First-principles data

| crystal | symmetry | functional | formation energy [eV/atom] |
|---|---|---|---|
| kappa-phase Mo4O3Zr9 | - | DFT-r2SCAN | -1.18 |
| Al2As4In3Sb | Imm2 | DFT-PBEsol | -0.22 |